Simulation summary

| Compound | Symmetry | Method | Calculated Eg [eV] |
|---|---|---|---|
| Mg5ZnS2Te4 | P3m1 | HSE06 | 2.50 |